First-principles data

MnFe in P4/nmm was studied in PBEsol, where its density equals 8.593 g/cm³, its mean distance to the nearest neighbour equals 2.383 Å, its lattice constant a equals 2.754 Å, its lattice constant c equals 5.646 Å and its mean distance from the Fe site to its 14 nearest neighbours equals 2.568 Å.
Tl2SnCl6 in Fm-3m (biaxial ε∥ = +1.5%, (001) plane) was studied in PBEsol, where its density equals 5.051 g/cm³, its mean distance to the nearest neighbour equals 2.673 Å, its shortest distance from Cl to its first shell of neighbours equals 2.431 Å, its longest distance from Cl to its first shell of neighbours equals 2.446 Å and its strain normal to the (001) plane equals -1.601 %.
Within r2SCAN, BaSrCu3O5 in C2/m (C2/m site ordering, fraction of unlike pairs = 100%) is found to have a density of 5.824 g/cm³, a mean distance to the nearest neighbour of 2.063 Å, a lattice constant a of 7.888 Å, a lattice constant b of 7.350 Å, a lattice constant c of 9.947 Å and a β of the conventional cell of 101.4 °.
MgLi2GeS4 in I-42m was studied in PBEsol, where its density equals 2.442 g/cm³, its mean distance to the nearest neighbour equals 2.297 Å, its lattice constant a equals 5.430 Å and its mean distance from the Ge site to its 4 nearest neighbours equals 2.227 Å.
Within r2SCAN, AgCu3Al8 in C222 is found to have a density of 4.704 g/cm³, a mean distance to the nearest neighbour of 2.531 Å, a lattice constant a of 4.923 Å, a lattice constant b of 8.533 Å, a lattice constant c of 8.646 Å and a mean distance from the Ag site to its 10 nearest neighbours of 2.614 Å.
ordered HgSn0.5Si0.5P2 in Fmm2 was studied in r2SCAN, where its density equals 6.009 g/cm³ and its mean distance to the nearest neighbour equals 2.374 Å.
Within r2SCAN, V15Mn in Cmmm is found to have a density of 6.507 g/cm³, a mean distance to the nearest neighbour of 2.539 Å, a lattice constant a of 5.932 Å, a lattice constant b of 8.396 Å, a lattice constant c of 8.394 Å and a mean distance from the Mn site to its 8 nearest neighbours of 2.531 Å.
Ti5Mo4Al in P4/mmm was studied in r2SCAN, where its density equals 6.798 g/cm³, its mean distance to the nearest neighbour equals 2.715 Å, its lattice constant a equals 3.204 Å, its lattice constant c equals 15.47 Å and its mean distance from the Mo site to its 14 nearest neighbours equals 2.918 Å.
Within HSE06, LiBaCa3B3N6 in R-3m is found to have a density of 3.331 g/cm³, a mean distance to the nearest neighbour of 1.771 Å, a lattice constant a of 9.859 Å, a lattice constant c of 6.768 Å and a mean distance from the Ca site to its 6 nearest neighbours of 2.534 Å.
beta-HgS (under uniaxial strain of +3.6% in the [110] direction) was studied in r2SCAN, where its density equals 7.330 g/cm³, its mean distance to the nearest neighbour equals 2.579 Å, its shortest distance from S to its first shell of neighbours equals 2.579 Å, its longest distance from S to its first shell of neighbours equals 2.580 Å and its mean transverse strain equals -1.399 %. Experimentally, unstrained HgS (β (black), F-43m) has a density of 7.73 g/cm³ (powder).
Within r2SCAN, NaBaHfNbO6 in F-43m is found to have a density of 6.523 g/cm³, a mean distance to the nearest neighbour of 2.177 Å, a lattice constant a of 8.130 Å and a mean distance from the Ba site to its 12 nearest neighbours of 2.875 Å.
Within HSE06, Pb4SnS5 in R-3m is found to have a density of 7.043 g/cm³, a mean distance to the nearest neighbour of 2.960 Å, a lattice constant a of 4.194 Å, a lattice constant c of 51.43 Å and a mean distance from the Sn site to its 6 nearest neighbours of 2.922 Å.
SrCu4Sn in F-43m was studied in PBEsol, where its density equals 7.864 g/cm³, its mean distance to the nearest neighbour equals 2.721 Å, its lattice constant a equals 7.300 Å and its mean distance from the Cu site to its 6 nearest neighbours equals 2.581 Å.
HfZr2VSe8 in P2/m was studied in rev-vdW-DF2, where its density equals 6.096 g/cm³, its mean distance to the nearest neighbour equals 2.623 Å, its lattice constant a equals 6.359 Å, its lattice constant b equals 3.673 Å, its lattice constant c equals 12.17 Å and its β of the conventional cell equals 90.06 °.
Within r2SCAN, La2Ru2GaSi in P4mm is found to have a density of 7.196 g/cm³, a mean distance to the nearest neighbour of 2.657 Å, a lattice constant a of 4.364 Å, a lattice constant c of 7.003 Å and a mean distance from the Ga site to its 4 nearest neighbours of 2.550 Å.
Within r2SCAN, Ti8InC4 in I4/m is found to have a density of 5.063 g/cm³, a mean distance to the nearest neighbour of 2.166 Å, a lattice constant a of 10.68 Å, a lattice constant c of 3.137 Å and a mean distance from the In site to its 10 nearest neighbours of 3.058 Å.